DFT results

1. C-doped stepped Ir(211) (one substitutional dopant in the top plane), C relaxes off the site: RPBE on rescaled rev-vdW-DF2 geometries (remark: the same calculation in rev-vdW-DF2 missed its lab check on pure metals) substitution energy (C taken from gaseous CH4 minus 2 H2, Ir returned to solid Ir) 2.01 eV, segregation energy (from the like site 4.6 Å deep, negative if this site is favored) -2.31 eV
2. ZrNiAl (P-62m), r2SCAN structure: r2SCAN product ρλ of resistivity and mean free path (constant mean free path, along a) 103 ×10⁻¹⁶ Ω m², product ρλ of resistivity and mean free path (constant mean free path, along c) 9.29 ×10⁻¹⁶ Ω m², product ρλ of resistivity and mean free path (constant mean free path, from the conductivity's mean over directions) 23.6 ×10⁻¹⁶ Ω m²
3. BH$_3$(ads) → BH$_2$(ads) + H(ads) on Mo(110) at a Br precoverage of 6.2 nm⁻², 1.12 nm² cell: harmonic transition-state theory on optB88-vdW//rev-vdW-DF2 (remark: the same calculation in rev-vdW-DF2 missed its lab check on clean surfaces' barriers; any barrier to entering the layer is left out) log10 of the reaction probability per collision from the gas (300 °C, if the layer doesn't block it) 0.0
4. interstitial H near the interfaces of ZrO$_2$ on an interfacial SiO$_2$ layer on Si(001), 1.0 Å into the Si from interface 1, the upper (001) face of Si against SiO2, bonded to 2 Si at charge +1, bonded to 1 Zr at charge -1: HSE06 (remark: one site in one model; its depth differs with its charge) net spin moment (charge state -1) 0.00 μB, length of the H atom's shortest bond, to Zr (charge state -1) 1.834 Å, intrinsic atomic orbital (IAO) charge of the H atom (charge state -1) -0.27 e